HgCd2SeTe2(100) slab in I-4m2, no. 119, 6.9-Å-thick slab; DFT-PBE; electron affinity: 4.2 eV
MgCdZnTe3 in P3m1, no. 156, neutral V_{Te} (next to 4 Mg), 48-atom supercell, referenced to the pure elements; DFT-r2SCAN; defect formation energy: 4.0 eV
4H-Ge(0001) slab, 6.6 Å thick hydrogen-passivated film; DFT-HSE06; electron affinity: 3.5 eV
Ta2Si3C5 in Cm, no. 8, As_{C} (site 2 of 5), 1 out of 15; DFT-r2SCAN (remark: doubtful: it includes the strain energy of another functional's geometry); substitution energy: 0.3 eV
TaWN2(11-20) slab in P3m1, no. 156, 4.5-Å-thick slab; DFT-r2SCAN; density of states within about 0.2 eV of the Fermi level: 0.320 states/eV per atom
In3Ga2P4As in Cm, Si substituting for P (site 2 of 4), 1 in 12; DFT-PBE (remark: doubtful); substitution energy: 1.4 eV
HfSn2SiO8 in P-1; DFT-PBE; density: 7.551 g/cm³; mean distance to the nearest neighbour: 1.916 Å; lattice constant a: 4.978 Å; lattice constant b: 5.022 Å; lattice constant c: 5.054 Å; mean distance from Sn to its 6 nearest neighbours: 2.103 Å
Li2SrGeS4 in I-42m; PET-OMAD-S (machine-learned potential); energy of formation: -1.3 eV per atom